Calculated properties

We ran the study of adsorption in HSE06+D4 (starting from r2SCAN+rVV10's structures) on the (10-11) surface of K2UF6 (space group P-62m) and found that its adsorption energy of CO by HSE06+D4 is -0.24 eV.
We ran HSE06 with spin-orbit coupling on tetradymite-type Sb2Te2Se (space group R-3m) and found that its band gap by HSE06 with spin-orbit coupling is 0.03 eV and its inversion energy by HSE06 (negative if inverted) is 0.03 eV.
We ran r²SCAN on the (110) surface of MgZn2O3 (space group Cmc2_1, orthorhombic) and found that its surface energy is 1.27 J/m².
When UNi (space group I2_13, cubic) is calculated with r²SCAN, the net magnetic moment is 0.55 μB per atom.
We ran r2SCAN+rVV10 on Ca3Zn3Te2O12 garnet and found that its shear modulus is 62 GPa and its Young's modulus is 160 GPa.
When ordered Hf0.5Ti0.5N (space group P4/mmm, tetragonal) is calculated with r2SCAN, from the elastic constants, the longitudinal sound speed of a polycrystal is 7.32 km/s, the shear sound speed of a polycrystal is 4.29 km/s and the Debye temperature from the elastic constants is 639 K.
When InAlSe3 (space group P6_1, hexagonal) is calculated with DD-RSH-CAM with spin-orbit coupling, the calculated excess of the least direct gap over the band gap by DD-RSH-CAM is 0.06 eV.
When ordered In0.5Ga0.5Se0.5S0.5 (space group P-3m1, trigonal) is calculated with vdW-DF3-opt2, the formation energy is -0.54 eV per atom.